Simulation summary

Q: What does MACE-MPA-0 (machine-learned potential) give for hexagonal La2O3 (P-3m1) (+3% uniaxial strain along [11-20])?
A: The lowest Γ-point phonon frequency excluding acoustic modes (imaginary reported as negative) is 91.13 cm-1.

Task: estimate the PET-MAD-S 1.6 (machine-learned potential) result for rhombohedral Ti₂Si₂MoC₅ (R3m).
Answer: lowest Γ-point phonon frequency excluding acoustic modes (imaginary reported as negative) 89.75 cm-1